First-principles data

We ran DD-r2SCANH with spin-orbit coupling on CaGeSeO₆ (space group P-6c2, #188) and found that its offset of the lowest direct gap above the band gap computed with DD-r²SCANH is 0.22 eV.